Calculated properties

Compound	Symmetry	System	Theory	Remark	Hole mass (harmonic mean over directions) [m_e]
Al4P3As	Amm2	on the lattice of Al4P3Sb	r²SCAN	-	0.315
MgCdSn₂O₆	R3	biaxial ε∥ = -0.5%, (0001) plane	PBEsol+D3	-	2.128
Y₃TlZnP₄	P-43m	-	LDA	-	0.837
Na₃AlP₂	C2/c	-	LDA	doubtful	1.365
YSc₂Al₂N₅	R3m	-	r²SCAN	-	0.426
LaScGa₂O₆	P4/mmm	-	RPBE	doubtful	1.639
CsTlFBr	P4mm	-	PBE	doubtful	0.641
γ-Si₃N₄	Fd-3m	-	r²SCAN+D3(BJ)	doubtful	0.772
Ca₂ScTaO₆	Pmm2	-	PBE	doubtful	1.603
In₂TeS	P2₁/m	-	LDA	doubtful: the gap is so narrow that the bands may be inverted	0.230
Li₂TaVO₆	R-3	cell parameters taken from Li₂TaPO₆	PBE	-	0.650
In3GaS4	P3m1	-	LDA	-	0.211